Ca6MgAg2 (Immm) by DFT-r2SCAN => formation enthalpy -0.17 eV atom⁻¹
Tl2AgMnBr5 (Cmc21) by r²SCAN+U+rVV10 => formation enthalpy -0.93 eV atom⁻¹
CuMn4GaSe8 (F-43m) by DFT-r2SCAN => formation enthalpy -0.71 eV atom⁻¹
KCa₃RhO₆ (R3̄c, #167) by DFT-r2SCAN => formation enthalpy -2.21 eV atom⁻¹
Ca8In2Sn (C2/m) by DFT-r2SCAN => formation enthalpy -0.46 eV atom⁻¹
Hf₃Mo (Immm, #71) by DFT-r2SCAN => formation enthalpy -0.01 eV atom⁻¹
Se₂S (P2₁, #4) by r²SCAN+rVV10 => formation enthalpy 0.04 eV atom⁻¹
Sc₄Rh₂Pd (R3̄m, #166) by DFT-r2SCAN => formation enthalpy -0.86 eV atom⁻¹